{"formula": "a-InGaO (In:Ga = 2:1)", "case": "In atom (bonded to 6 O; 3.72 Å from the defect) at an O vacancy holding one H (charge +1; as H on metal; the missing O was bonded to 2 In and 1 Ga; nearest metals Ga at 1.9 Å, In at 2.1 Å, In at 2.7 Å, In at 3.3 Å and In at 3.5 Å)", "xc": "DFT (r2SCAN)", "remark": "not checked against measurements; a learned potential made the glass; without the cell's charged background, about 0.2 eV higher per unit of positive charge; with the core hole its sign may differ", "In 1s XPS binding energy shift (initial-state approximation) referenced to the mean of all In sites in the defect-free film [eV]": -0.17, "initial-state chemical shift of the In 1s XPS binding energy from the same atom's defect-free value [eV]": 0.08}
{"formula": "first transition state in the aqueous cleavage of the Si-O bond of Si(NH2)(OH)2-OSiH3 (a cluster model of silicon oxynitride) by HF with H3PO4", "case": "3 further explicit waters, etchant at 1 mol/L, its parts already together, associative path; at this point: Si-F forms", "xc": "B3LYP-D4/C-PCM", "r(Si–O_leaving) [Å]": 1.605, "imaginary frequency magnitude [cm-1]": 55, "length of the partially formed Si-F bond [Å]": 2.629, "∠(incoming group···central atom–leaving group) [degrees]": 84}
{"formula": "bare α-Al2O3(0001)", "case": "reaction SiH2(NHtBu)2 → SiH2(NHtBu)* + NHtBu* (dissociative adsorption), lateral cell size 1.37 nm²", "xc": "rev-vdW-DF2//r²SCAN+rVV10", "remark": "not checked against measurements; includes a rearrangement of the surface; that state lies past the path's highest saddle", "E_ads before reaction (negative = bound) [eV]": -3.04}
{"formula": "2H-MoTe2 (P63/mmc) substitutionally doped with tantalum to 5.4×10²⁰ cm⁻³ (4.17% of the molybdenum sites)", "case": "neutral dopants periodically arranged in the layered bulk, cell fixed to the undoped r2SCAN+rVV10 one, spin-orbit interaction omitted", "xc": "TASK on r²SCAN+rVV10 geometries", "remark": "not checked against measurements", "no. of itinerant holes per dopant atom": 1}
{"formula": "bare Pt(111)", "case": "surface Pt atom (bonded to 9 Pt, and to Si of the adsorbate; 0.2 Å above the adsorbate-free surface's top heavy atom; one of 4 alike) beside reacted Si2Cl6 (split into Cl3Si (on Pt), Cl2Si (on Pt) and Cl (on Pt)), coverage 0.94 per nm²", "xc": "PBEsol ΔSCF on r²SCAN+rVV10 geometries", "remark": "its lab check passed, but had no case like this; other products may be lower", "binding energy of the Pt 4f7/2 photoemission line (zero at the Fermi level, calibrated using one measured line) [eV]": 71.36, "XPS chemical shift of Pt 4f7/2 from the substrate component [eV]": 0.30}
{"formula": "In-segregated Cu(111)/wz-AlN(0001) coincidence interface, Al-terminated", "case": "areal solute density 1/0.72 nm⁻², commensurate 13:9 surface cells, θ = 13.9°, ε(AlN) = -2.2%, -2.2%", "xc": "RPBE", "remark": "the same calculation in r2SCAN missed its lab check; an idealized interface, with no sites tried inside the AlN; the conductor would break within itself first; includes a transfer of charge that parted faces wouldn't have", "change in ideal work of separation per segregant atom, Rice-Wang thermodynamic model, segregant on the AlN fracture surface (negative if embrittling) [eV]": -0.67}
{"formula": "a-InZnO (In:Zn = 1:3)", "case": "O atom (bonded to 1 In and 3 Zn; to 4 Zn without the defect; 2.95 Å from the defect) at an O vacancy (charge +2; the missing O was bonded to 1 In and 2 Zn; nearest metals Zn at 2.2 Å, In at 2.2 Å, Zn at 2.2 Å, Zn at 2.5 Å and Zn at 2.8 Å)", "xc": "DFT (r2SCAN)", "remark": "not checked against measurements; a learned potential made the glass; without the cell's charged background, about 0.2 eV higher per unit of positive charge; with the core hole its sign may differ", "O 1s XPS binding energy shift (initial-state approximation) referenced to the mean of all O sites in the defect-free film [eV]": 0.30, "initial-state chemical shift of the O 1s XPS binding energy from the same atom's defect-free value [eV]": -0.01}
{"formula": "amorphous InGaZnO4 of low density (5.24 g/cm³)", "case": "O atom (neighbours Ga at 1.80 Å (which has 4 O), Zn at 1.96 Å (2 O), In at 2.07 Å (6 O); 2.76 Å from the defect) at an O vacancy with one H 2.4 Å away (charge -1; as H on metal; the missing O was bonded to 1 Ga and 2 Zn; the metals nearest to the vacant site are Zn at 1.5 Å, Ga at 1.6 Å, Zn at 1.6 Å, Zn at 3.5 Å and Ga at 3.6 Å)", "xc": "HSE06 ΔSCF on r²SCAN geometries", "remark": "not checked against measurements; a learned potential made the glass; metals trap two of the electrons, and in HSE06 such forms are almost never as stable as charge +1; without the cell's charged background, about 0.2 eV higher per unit of positive charge", "XPS chemical shift ΔE_b of the O 1s level relative to its mean in the defect-free film [eV]": -0.49}